{"compound": "rhombohedral magnesium dibromide", "space_group": "R-3m", "method": "revPBE+D3", "calculated band gap Eg [eV]": 4.61, "measured": "MgBr2 (P-3m1): band gap = 8.2 eV"}